Task: estimate the HSE result for monoclinic barium tantalum oxide BaTa3O8 (C2/m).
Answer: theoretical band-gap energy 0.00 eV